Calculated properties

Sc3Bi [I4/mmm] | r2SCAN | electrons per atom (filled shells, Sc 3d) 1.9 | band centre from the Fermi level (filled shells, Sc 3d) -1.25 eV | electrons per atom (filled shells, Bi 6s) 1.7 | band centre from the Fermi level (filled shells, Bi 6s) -11.74 eV | electrons per atom (filled shells, Bi 6p) 3.9 | band centre from the Fermi level (filled shells, Bi 6p) -3.53 eV